Calculated properties

With DFT-r2SCAN, we obtain for NaZr2N3 (P-3m1) a calculated density of 5.30 g cm⁻³ and an E_coh of 6.07 eV/atom.

Calculations on LuBiB2O6 (P2_1) with DFT-r2SCAN yield a calculated density of 7.19 g cm⁻³ and an E_coh of 6.23 eV/atom.

With DFT-r2SCAN, we obtain for Al8Fe4Lu (I4/mmm) a calculated density of 5.46 g cm⁻³, a signed distance to the hull of all other phases (positive above) of -30 meV/atom, an E_coh of 4.35 eV/atom and an electronic DOS g(EF) of 0.45 per eV per atom.

Calculations on UEuO3 (Pnma) with DFT-r2SCAN yield a calculated density of 9.22 g cm⁻³, a signed distance to the hull of all other phases (positive above) of 16 meV/atom and an E_coh of 6.64 eV/atom.

Calculations on Ho2Th2SiSe3 (P4/mmm) with DFT-r2SCAN yield a calculated density of 8.71 g cm⁻³, a signed distance to the hull of all other phases (positive above) of 65 meV/atom and an electronic DOS g(EF) of 0.52 per eV per atom.

With DFT-PBE, we obtain for Pd3TlO4 (Fm-3m) a calculated density of 8.50 g cm⁻³, a signed distance to the hull of all other phases (positive above) of -105 meV/atom and an E_coh of 3.80 eV/atom. As measured, it has a density of 8.83 g/cm³ (cubic, calculated from lattice constant, X-ray density).

Calculations on CrMnKF6 (F-43m) with r²SCAN+U yield a calculated density of 3.33 g cm⁻³ and a signed distance to the hull of all other phases (positive above) of -5 meV/atom. As measured, CrMnKF6 (tetragonal) has a density of 3.43 g/cm³ (pycnometry).

With r²SCAN+U+rVV10, we obtain for ordered K0.5Li0.5MnO2 (C2/m) a calculated density of 3.97 g cm⁻³.

Calculations on RbVMoCl6 (P-6c2) with r²SCAN+U+rVV10 yield a calculated density of 2.86 g cm⁻³ and a signed distance to the hull of all other phases (positive above) of 22 meV/atom.

Calculations on Ni9Co8Y2 (R-3m) with DFT-r2SCAN yield a calculated density of 8.29 g cm⁻³, a signed distance to the hull of all other phases (positive above) of 56 meV/atom, an E_coh of 4.75 eV/atom and an electronic DOS g(EF) of 0.75 per eV per atom.

Calculations on VCuBaS4 (Ama2) with DFT-PBE yield a calculated density of 3.64 g cm⁻³ and an E_coh of 4.45 eV/atom.

Calculations on cubic double perovskite RuYBa2O6 with DFT-PBE yield a calculated density of 6.29 g cm⁻³, a signed distance to the hull of all other phases (positive above) of -52 meV/atom and an E_coh of 5.81 eV/atom.

With r²SCAN+U, we obtain for FeZnO3 (P-1) a calculated density of 5.58 g cm⁻³ and a signed distance to the hull of all other phases (positive above) of 106 meV/atom.

With r²SCAN+rVV10, we obtain for AuRbBr3Cl (Pc) a calculated density of 4.95 g cm⁻³ and an E_coh of 2.68 eV/atom. Experimentally, AuRbBr3Cl (phase not stated) has a density of 4.7 g/cm³ (pycnometry).

With DFT-r2SCAN, we obtain for ZnGdGe (P6_3/mmc) a calculated density of 7.94 g cm⁻³, a signed distance to the hull of all other phases (positive above) of -87 meV/atom, an E_coh of 3.87 eV/atom and an electronic DOS g(EF) of 0.19 per eV per atom.

With DFT-PBE, we obtain for AlCuTi (Cmcm) (spin polarization neglected) a calculated density of 5.23 g cm⁻³, an E_coh of 4.39 eV/atom and an electronic DOS g(EF) of 1.47 per eV per atom.

Calculations on CsCl-type MgDy with DFT-r2SCAN yield a calculated density of 5.70 g cm⁻³ and an electronic DOS g(EF) of 1.32 per eV per atom.

Calculations on La4Cu2Fe2O11 (Pm) with r²SCAN+rVV10 yield a calculated density of 6.87 g cm⁻³, a signed distance to the hull of all other phases (positive above) of 56 meV/atom and an E_coh of 6.11 eV/atom.

With DFT-r2SCAN, we obtain for ZnSiSb2 (I-42d) a calculated density of 5.10 g cm⁻³, a signed distance to the hull of all other phases (positive above) of 45 meV/atom and an E_coh of 2.84 eV/atom.

Calculations on Zn2PtLa (Cmcm) (spin polarization neglected) with DFT-r2SCAN yield a calculated density of 9.66 g cm⁻³, an E_coh of 3.91 eV/atom and an electronic DOS g(EF) of 0.458 per eV per atom.

Calculations on BiCl3 (Pca2_1) with r²SCAN+D4 yield a calculated density of 4.53 g cm⁻³. Experimentally, BiCl3 (Pna21) has a density of 4.75 g/cm³ (printed as specific gravity).

Calculations on LuBC2 (Pbam) with DFT-r2SCAN yield a calculated density of 9.04 g cm⁻³, a signed distance to the hull of all other phases (positive above) of 283 meV/atom, an E_coh of 6.64 eV/atom and an electronic DOS g(EF) of 0.17 per eV per atom.

With DFT-r2SCAN, we obtain for Mg3TiCu2 (P4/nmm) a calculated density of 4.05 g cm⁻³, a signed distance to the hull of all other phases (positive above) of 30 meV/atom, an E_coh of 3.00 eV/atom and an electronic DOS g(EF) of 0.36 per eV per atom.

With r²SCAN+rVV10, we obtain for CrNaSe2 (R-3m) a calculated density of 4.74 g cm⁻³, a signed distance to the hull of all other phases (positive above) of -100 meV/atom and an E_coh of 3.67 eV/atom.

Calculations on Na3Fe2O5 (P1) with DFT-r2SCAN yield a calculated density of 3.40 g cm⁻³ and an E_coh of 4.33 eV/atom.

With r²SCAN+U, we obtain for ZrUSr2O6 (P2_1/c) a calculated density of 6.65 g cm⁻³ and a signed distance to the hull of all other phases (positive above) of 25 meV/atom.

Calculations on Co2SrH6 (P4/mmm) with DFT-r2SCAN yield a calculated density of 4.28 g cm⁻³, a signed distance to the hull of all other phases (positive above) of 191 meV/atom, an E_coh of 2.90 eV/atom and an electronic DOS g(EF) of 0.09 per eV per atom.

With DFT-r2SCAN, we obtain for RhMnAs (Pnma) a calculated density of 8.55 g cm⁻³, a signed distance to the hull of all other phases (positive above) of 9 meV/atom, an E_coh of 4.36 eV/atom and an electronic DOS g(EF) of 0.65 per eV per atom.

With DFT-r2SCAN, we obtain for Ca6NiCd2 (Immm) a calculated density of 3.09 g cm⁻³, a signed distance to the hull of all other phases (positive above) of 37 meV/atom, an E_coh of 2.30 eV/atom and an electronic DOS g(EF) of 0.85 per eV per atom.

With DFT-r2SCAN, we obtain for LuCsO2 (P3_121) a calculated density of 6.19 g cm⁻³, a signed distance to the hull of all other phases (positive above) of 88 meV/atom and an E_coh of 5.45 eV/atom. Experimentally, LuCsO2 (phase not stated) has a density of 7.8 g/cm³.

Calculations on CrBaF6 (R-3m) with r²SCAN+rVV10 yield a calculated density of 4.62 g cm⁻³, a signed distance to the hull of all other phases (positive above) of -109 meV/atom and an E_coh of 4.86 eV/atom.

Calculations on FeCsF4 (I-42m) with r²SCAN+U yield a calculated density of 3.07 g cm⁻³.